Calculated properties

## Si(111) with one H on each top Si atom, etch step (*Si)Si(OH)3 + H2O(g) → *SiH + Si(OH)4(g) (H2O breaking the last Si-Si back bond), lateral cell area of 1.15 nm²
transition-state theory on HSE06-D3(BJ)//r²SCAN+rVV10 results
remark: r2SCAN+rVV10 missed its lab check on barriers; the reference surface relaxed to a lower form
lg(r/s⁻¹) per free surface site at 25 °C, starting from the gas at a pressure of 1 Torr: -14.5
lg(r/s⁻¹) per free surface site at 250 °C, starting from the gas at a pressure of 1 Torr: -7.5
lg(r/s⁻¹) per free surface site at 600 °C, starting from the gas at a pressure of 1 Torr: -3.7
lg(k/s⁻¹) at 25 °C, reactant already adsorbed: -10.6
lg(k/s⁻¹) at 250 °C, reactant already adsorbed: -0.8
lg(k/s⁻¹) at 600 °C, reactant already adsorbed: 4.4

## a-SiO$_2$ with a surface Si-CH$_3$ concentration of 4.1 × 10¹⁴ cm⁻², etch step (*O)3Si(CH3) + HF(g) → (*O)2SiF(CH3) + *OH (HF breaking the Si-O back bond), Si center with bond distances of 1.61, 1.64 and 1.66 Å to O and 1.84 Å to C before reaction, 1.66 Å bond cleaved, 1.45 nm² simulation cell
transition-state theory on RPBE//r²SCAN+rVV10 results
remark: r2SCAN+rVV10 missed its lab check on barriers; may include the release of crowding strain; one patch of a glass that a learned potential made; one site of one small amorphous model
log10 of the rate of passage through the TS in s⁻¹ per free site from the gas-phase reactant at 1 Torr and 25 °C: -16.5
log10 of the rate of passage through the TS in s⁻¹ per free site from the gas-phase reactant at 1 Torr and 250 °C: -8.3
log10 of the rate of passage through the TS in s⁻¹ per free site from the gas-phase reactant at 1 Torr and 600 °C: -3.9
log10 of the rate constant in s⁻¹ for passage from the adsorbed state through the TS at 25 °C: -10.0
log10 of the rate constant in s⁻¹ for passage from the adsorbed state through the TS at 250 °C: -0.6